Computed values

Crystal  Symmetry  System  Method  Remark  Highest Γ-point phonon frequency [cm^-1]
LiAsCO  Cmcm  -  rVV10  without LO-TO splitting  1720
Sn3SSe5  P3m1  on the lattice of Pt3SSe5  rVV10  without LO-TO splitting  290
In2Ga3AlP6  P-4m2  -  PBEsol  without LO-TO splitting  438
Be2CdZnS4  P3m1  -  GAM  without LO-TO splitting  584
BaO4Y2  Fd-3m, cubic  -  PBEsol  without LO-TO splitting  556
Al4Ba2Ca2Ga3In  I4mm, tetragonal  -  PBEsol  without LO-TO splitting  267
MgLaAlPb2  P3m1  -  WC  without LO-TO splitting  234
CuAu-I ordered As2GaIn  P-4m2, tetragonal  -  r²SCAN  without LO-TO splitting  249
AgAlS4Si  I-4, tetragonal  -  PBEsol  without LO-TO splitting  507
GePdTi  P-62m, hexagonal  +1% uniaxial strain along [11-20], other dimensions held  PBEsol  without LO-TO splitting  262
AlFeMn2  P4/mmm, tetragonal  -  r²SCAN  doubtful: it relaxed to a cell whose proportions differ from the given one's by over 8%; without LO-TO splitting  337
BaLaNbO6Zn  P1, triclinic  -  r²SCAN  without LO-TO splitting  752
C3Si2  Imm2, orthorhombic  -  PET-OMAD-S (machine-learned potential)  without LO-TO splitting  984
Al7MgSr2  P-4m2, tetragonal  -  PBEsol  without LO-TO splitting  370
Pb2Ru  I4/mcm, tetragonal  at 1.5 GPa  PBEsol  without LO-TO splitting  188
H6Hf2Te3Ti  Cm, monoclinic  -  r²SCAN  without LO-TO splitting  1315